First-principles data

- ScHfIr$_{2}$(1 1 0) (P4/mmm), 6.6 Å film: r2SCAN+SOC electronic DOS in a window of about ±0.2 eV centered on the Fermi energy 0.635 states/eV per atom
- Y$_{3}$NiSn$_{5}$ (P-62m): SG4 electronic DOS in a window of about ±0.2 eV centered on the Fermi energy 0.598 states/eV per atom
- W$_{2}$B(1 0 1) (I4/mcm), 9.0 Å film: r²SCAN electronic DOS in a window of about ±0.2 eV centered on the Fermi energy 0.546 states/eV per atom
- BaMg$_{2}$Au(11-20) (R3m), 7.2 Å film: HSE electronic DOS in a window of about ±0.2 eV centered on the Fermi energy 0.501 states/eV per atom